Computed values

WS3 (Pm-3m)
functional: GGA-PBE
remark: doubtful
ΔE relative to P6/mmm: 44.01 meV atom⁻¹